First-principles data

According to PW91, W₂MoSi₆ (space group C222) has a computed bandgap of 0.0 eV.
According to DFT (LDA), a Pdᵢ⁰ center in palladium disulfide (space group Pbca) (supercell of 24 atoms) (remark: doubtful: the average over energy may be far from the value at the Fermi level itself, and can even change the other way) has an electronic density of states near the Fermi level (within about 0.4 eV) of 0.271 states/eV per atom.
At the PBE+D3(BJ) level, a V_Te⁰ center (next to 3 Sb) in a sheet of BiSbSeTe₂ (supercell of 35 atoms) shows a valence band maximum below the vacuum level of 4.7 eV.
According to DFT-PBE, a V_Ge⁰ center in GeSb₂SeTe₃ (space group R3m) (supercell of 28 atoms) has a total spin moment per cell of 0.034 μ_B and a largest single-site spin moment (m_max) of 0.006 μ_B.
According to DFT (LDA), GeSiO₄ (space group P2₁) has a computed minimum direct band gap of 3.923 eV.
At the DFT (LDA) level, CdZnAl₃GaO₈ (space group R3m) shows a ΔH_f of -2.7 eV atom⁻¹.
At the DFT-PBE level, a (0 1 0)-oriented Ge₃Si₆C surface (space group Cm) (t_film = 3.8 Å) shows a computed minimum direct band gap of 0.744 eV.
At the DFT-PBE level, a (101̄0)-oriented AlGa₅N₆ surface (space group P31m) (t_film = 4.8 Å) shows a surface energy γ of 1.7 J m⁻².
According to DFT-PBEsol, a Sb_Mo center in TiMoN₂ (space group P6̄m2) (x_Sb = 25%) has an electronic density of states near the Fermi level (within about 0.4 eV) of 0.419 states/eV per atom.
According to DFT-HSE06, Ge₂Sc₂Se₅ (space group P3̄m1) has a computed minimum direct band gap of 1.202 eV.
At the DFT-PBE level, pyrite-type palladium diselenide shows an a-axis length of 6.270 Å, a calculated density of 7.125 g/cm3, a mean NN distance of 2.498 Å and a mean nearest-neighbour (NN) distance of selenium for a coordination number of 4 of 2.579 Å. As measured, PdSe2 (distorted pyrite-type orthorhombic, Pbca) has a density of 6.77 g/cm³.
According to DFT-PBEsol, the (0001) surface of hcp Ru (space group P63/mmc) (10.7 Å film) has an electronic density of states near the Fermi level (within about 0.2 eV) of 1.165 states/eV per atom.
At the PBE+D3(BJ) level, an Al_Hg center in HgZn₂S₃ (space group P6₃mc) (1 out of 6) (remark: doubtful: it includes the strain energy of another functional's geometry) shows a substitutional energy of -1.4 eV.
At the DFT-PBE level, a Liᵢ⁰ center in CdZnW₂O₈ (space group P2) (supercell of 24 atoms) (remark: doubtful) shows a total spin moment per cell of 0.479 μ_B and a largest single-site spin moment (m_max) of 0.129 μ_B.
According to PBE+D3, an atomically thin sheet of InGaS₂ (space group P3̄m1) (3-layer-thick film) (remark: doubtful) has a valence band maximum below the vacuum level of 6.1 eV.
According to DFT-PBE, a V_Ba⁰ center in Ba₂ZrHfO₆ (space group P4/mmm) (supercell of 30 atoms) (remark: doubtful: the moment doesn't fit the electron count, so bands are partly filled on this k-mesh) has a total spin moment per cell of 0.987 μ_B and a largest single-site spin moment (m_max) of 0.091 μ_B.
At the DFT-PBEsol level, a (1 0 0)-oriented MgNi₂P surface (space group Pnma) (t_film = 9.6 Å) shows a workfunction of 3.5 eV.
According to PBE0@PBE, a (1 1 0)-oriented CsCl-type caesium iodide surface (space group Pm3̄m) (t_film = 12.7 Å) has a computed minimum direct band gap of 5.158 eV. When bulk CsI (Pm-3m) is measured, the band gap is 6.2 eV.
At the revPBE level, Sc₂GaBAl₄N₈ (space group I4̄m2) shows an electron effective mass of 0.55 mₑ.
At the DFT-PBE level, the (001) surface of Rb5H4Cl (space group I4/mmm) (12.4 Å film) shows a surface energy γ of 0.1 J m⁻².
At the HSEsol level, Pb₂SnSe₃ (space group P2/m) shows a computed energy gap between occupied and unoccupied states of 0.063 eV.
According to DFT-PBEsol, Li₄ZrTiSi₂O₁₀ (space group P4mm) has a mean atomic volume of 11 Å3/atom.
According to rev-vdW-DF2, an atomically thin sheet of boric oxide (space group R3̄c) (4-layer-thick film) has an electron affinity χ of 2.6 eV.
According to optB88-vdW, an atomically thin sheet of WSSe (space group P3̄m1) (2-layer-thick film) has an electron affinity χ of 4.4 eV.